CdInGaS4 (space group Ama2) by GGA-PBEsol -> electron band mass 0.20 m_0
monoclinic ordered Ga0.375Al0.625As (space group No. 8) by TPSS -> directionally averaged hole effective mass (harmonic mean) 0.186 m_0
tetragonal InNi2Ti2(100) (space group No. 136), 10.3 Å thick film by GGA-PBEsol -> average nearest-neighbor distance 2.476 Å, vertical distance between the film's topmost and bottommost nuclei 8.998 Å, minimum distance between any two atoms 2.348 Å
hcp Ru (space group P63/mmc) by PBEsol+SOC -> mean density of states in a window of roughly ±0.2 eV centred on EF 0.814 states/eV per atom, ⟨vF⟩ 6.634 10⁵ m/s
rhombohedral CNNbTi(11-20) (space group No. 160), 9.2 Å thick film by GGA-PBEsol (remark: doubtful) -> mean density of states in a window of roughly ±0.2 eV centred on EF 0.325 states/eV per atom
tetragonal niobium phosphide(110) (space group No. 109), 7.0 Å thick film by LDA (remark: doubtful: it includes the strain energy of another functional's geometry) -> surface formation energy 2.65 J/m2
Ba2SrSi6 (space group C2/m), (010) surface, 8.0 Å film by r2SCAN+D4+SOC -> E_vac − EF 3.28 eV
W (space group Im-3m), Nb substituting for W, 1 in 32 by PET-MAD-S 1.6 (machine-learned potential) -> substitution energy E_sub -0.19 eV
TaS2 (space group R-3m), sheet, 5 layers by PBE+D3(BJ) -> average nearest-neighbor distance 2.468 Å, vertical distance between the top and bottom atoms 26.84 Å, mean layer spacing 5.937 Å
rhombohedral C2CrTi(11-20) (space group No. 166), 8.8 Å thick film by LDA (remark: doubtful: it includes the strain energy of another functional's geometry) -> surface formation energy 3.39 J/m2
Hf4Se3STe4, sheet by GGA-PBE -> average nearest-neighbor distance 2.709 Å, vertical distance between the top and bottom atoms 3.376 Å, lattice constant a 7.686 Å, mean nearest-neighbour (NN) distance of selenium for a coordination number of 3 2.681 Å, mean nearest-neighbour (NN) distance of sulfur for a coordination number of 3 2.541 Å
monoclinic ordered InP0.6As0.4 (space group No. 8) by PET-OMat-S (machine-learned potential) -> shear modulus (VRH average) 28.89 GPa, Young's modulus (Voigt–Reuss–Hill average) 73.44 GPa, Poisson's ratio (Hill) 0.271, empirically estimated Vickers hardness 4.362 GPa
hexagonal palladium monotelluride, neutral missing palladium atom, palladium-rich, 32 atoms/cell by GGA-PBEsol -> energy of formation 0.53 eV
trigonal ordered Sn0.375Ge0.625 (space group No. 156), neutral missing tin atom (site 3 of 3), 32-atom supercell by GGA-PBEsol -> computed HOMO-LUMO gap 0.000 eV
rhombohedral Al3AsGa2Sb4(11-20) (space group No. 160), 8.7 Å thick film by GGA-PBE -> computed E_gap 0.78 eV
tetragonal ordered AlP0.5As0.5 (space group No. 115), neutral missing arsenic atom, 32-atom supercell by LDA (remark: doubtful: the moment doesn't fit the electron count, so bands are partly filled on this k-mesh) -> cell spin magnetic moment 0.831 Bohr magnetons, max. atomic spin moment ms 0.037 Bohr magnetons